{"compound": "reaction N2H4* → 2 NH2* on Ru(10-15) precovered with 1.8 PhEt per nm²", "system": "1.69 nm² cell, PhEt: ethylbenzene", "method": "harmonic transition-state theory on RPBE//rev-vdW-DF2", "remark": "any barrier to entering the layer is left out", "common logarithm of the reaction probability per surface collision from the gas phase at 300 °C, layer blocking not included": -2.9}
{"compound": "reaction AlH3(N(CH3)3)* → AlH3* + N(CH3)3* on Al/Rh-terminated RhAl(110) precovered with 15.8 Rh per nm²", "system": "simulation cell of 1.01 nm² in the surface plane", "method": "harmonic transition-state theory on r²SCAN+rVV10//rev-vdW-DF2", "remark": "the same calculation in rev-vdW-DF2 missed its lab check on clean surfaces' barriers; only an estimate, as no saddle converged; may be too fast, as any rise to the separated fragments isn't counted", "log10 of the reaction probability per incident gas molecule at 300 °C": 0.0}